| Crystal | System | Theory | Remark | Interatomic distance between bonded C and H atoms [Å] | C-C bond distance [Å] | Interatomic distance between bonded C and Si atoms [Å] | Height above the topmost non-hydrogen atom of the adsorbate-free surface [Å] |
|---|---|---|---|---|---|---|---|
| surface of dried amorphous SiO2, with exposed Si atoms under strain and 1.4 free OH per square nanometre | C atom (in C3H7Cl2Si; bonded to 2 H, C and Si) of reacted Si(nPr)Cl3 (split into C3H7Cl2Si (on O) and Cl (on Si)), θ = 0.69 nm⁻² | r²SCAN+rVV10 | one small patch, and a learned potential made the glass; the surface is metastable, as it has a lower form; other products may be lower | 1.10 | 1.53 | 1.84 | 1.8 |